Q: What does DD-r2SCANH with spin-orbit coupling give for rhombohedral Re3S2Br5 (R3)?
A: The Eg^dir − Eg (DD-r2SCANH) is 0.01 eV.

Task: estimate the DD-r2SCANH result for zircon-type ScPO4.
Answer: Eg^dir − Eg (DD-r2SCANH) 0.29 eV

Task: estimate the DD-r2SCANH with spin-orbit coupling result for tetragonal PdK2Cl4 (P4/mmm).
Answer: Eg^dir − Eg (DD-r2SCANH) 0.00 eV

Q: What does DD-r2SCANH with spin-orbit coupling give for tetragonal MgGeP2 (I-42d)?
A: The Eg^dir − Eg (DD-r2SCANH) is 0.00 eV.